Re3Zr4 (space group P6/mmm); r²SCAN; formation energy: -0.3 eV/atom